Computed values

Calculations on AcHf<sub>2</sub>N<sub>3</sub> (Immm) with r2SCAN yield a magnetic moment of 0.0 μ_B/atom.
With r2SCAN+rVV10, we obtain for the (100) surface plane of In<sub>2</sub>P<sub>4</sub>SnZn (I-4) a surface energy of 1.0 J/m².
With r2SCAN, we obtain for Co<sub>2</sub>LiNi<sub>5</sub> (P4/mmm) a ΔH<sub>f</sub> of 0.0 eV per atom.
With r2SCAN, we obtain for FeCo2Sn3 (Pmma) a rigidity modulus of 53 GPa and an E of 135 GPa.
With r2SCAN+rVV10, we obtain for the (111) surface plane of Cd<sub>2</sub>NZr<sub>4</sub> (Fd-3m) a surface energy of 1.8 J/m².
Calculations on the (001) surface of La3AgSn3 (C2/m) with r2SCAN yield a work function of 3.7 eV.
Calculations on Na6SrBr8 (Fm-3m) with r2SCAN+rVV10 yield a bulk modulus B of 20 GPa.
Calculations on Ag<sub>6</sub>InSr<sub>2</sub> (Cmcm) with r2SCAN yield a calculated electronic band gap of 0.0 eV.
Calculations on the (100) surface plane of CuHoS<sub>2</sub> (Pnma) with r2SCAN yield a surface energy of 0.7 J/m².
Calculations on palladium diphosphide (C2/c) with r2SCAN yield a V/N of 17 Å^3/atom.
With r2SCAN, we obtain for CNTi<sub>2</sub> (R-3m) a density of 5.15 g/cc, a decomposition energy (negative if stable) of 25 meV per atom, a cohesive energy of the solid of 6.92 eV per atom and a total density of states (TDOS) at E<sub>F</sub> of 0.33 per eV per atom.
With r2SCAN, we obtain for the (001) surface of orthorhombic Sr2Ge (Pnma) a r2SCAN molecular adsorption energy of H<sub>2</sub> of -0.06 eV.
With r2SCAN+rVV10, we obtain for HfN<sub>2</sub>Zn (Pna2<sub>1</sub>) a density of 8.50 g/cc, a decomposition energy (negative if stable) of 83 meV per atom and a cohesive energy of the solid of 5.65 eV per atom.
Calculations on ordered Ba<sub>0.5</sub>Ca<sub>0.5</sub>Ga<sub>2</sub>O<sub>4</sub> (Imm2) with r2SCAN yield a density of 4.96 g/cc, a decomposition energy (negative if stable) of -8 meV per atom and a cohesive energy of the solid of 5.16 eV per atom.
With r2SCAN, we obtain for the (10-3) surface plane of mercury(I) nitrate (P2<sub>1</sub>) an ionization potential (IP) of 7.2 eV.
With HSE06, we obtain for AgHg2InTe4 (I-42m) a calculated direct band gap of 0.43 eV and a calculated SOC-corrected band gap of 0.15 eV.
Calculations on Fe7Rh (Im-3m) with r2SCAN yield a calculated electronic band gap of 0.0 eV.
With r2SCAN+rVV10, we obtain for the (010) surface plane of GeSe<sub>6</sub>Si<sub>2</sub> (Ibam) a surface energy of 0.1 J/m².
With r2SCAN, we obtain for SrNb8O14 (Pbam) a magnetic moment of 0.0 μ_B/atom.
With r2SCAN+U, we obtain for the (011) surface plane of bismuth cobaltate (Pnma) a ΔE_H* (anion site) of -1.78 eV.
With band alignment (HSE06, as a correction to r2SCAN+rVV10), we obtain for the (110) surface plane of gallium monophosphide a HSE06 driving force for photocatalytic H₂ evolution at pH 7 of 0.52 eV, a band-edge overpotential for oxygen evolution χ(O₂) at pH 7 (HSE06) of 0.47 eV and a limiting overpotential available for splitting neutral water on the most stable crystal face at the HSE06 level of 0.47 eV.
With PBEsol, we obtain for H at infinite dilution in GaNTa<sub>2</sub> (P6<sub>3</sub>/mmc) a N-site substitutional solution enthalpy of H of -0.61 eV, an enthalpy of solution of H substituting for N at the solubility limit of -0.53 eV and a misfit volume of substitutional hydrogen on the nitrogen sublattice of 0.0 Å^3.
With r2SCAN, we obtain for Au<sub>2</sub>LaNi (Cmcm) a bulk modulus B of 111 GPa.
Calculations on the (130) surface of SrCuScTe3 (Cmcm) with r2SCAN+rVV10 yield a surface energy of 0.5 J/m².
With r2SCAN, we obtain for ordered InAs<sub>0.75</sub>P<sub>0.25</sub> (Pmm2) a V/N of 28 Å^3/atom.
With r2SCAN+rVV10, we obtain for α-NaAlO2 (R-3m) (no spin) a V/N of 9 Å^3/atom.
With r2SCAN, we obtain for Mn<sub>2</sub>RhTe<sub>6</sub> (P2<sub>1</sub>/c) a V/N of 26 Å^3/atom.
With r2SCAN+D4, we obtain for LiC6O5N2H5 (P21/m) a bulk modulus B of 28 GPa.
Calculations on the (11-1) surface plane of CdO<sub>6</sub>Pb<sub>2</sub>Te (C2/c) with r2SCAN+rVV10 (remark: perhaps lowered by a distortion) yield a surface energy of 0.9 J/m².
Calculations on Ba<sub>15</sub>O<sub>48</sub>SnTi<sub>12</sub>Zr<sub>4</sub> (R3m) with HSE06 yield a magnetic moment of 0.0 μ_B/atom.
Calculations on LiY<sub>2</sub>Zn<sub>16</sub> (R3m) with r2SCAN+rVV10 yield a V/N of 15 Å^3/atom.
Calculations on the (010) surface plane of Cu<sub>2</sub>Li<sub>4</sub>Sr (Cmmm) (sites: 1) with RPA, on RPBE's structures yield a ΔE_H* (RPA) of -0.69 eV, a CO adsorption energy E<sub>ads</sub> calculated within the random-phase approximation (RPA) of -0.93 eV and a RPA adsorption energy of H relative to that of CO of 0.24 eV.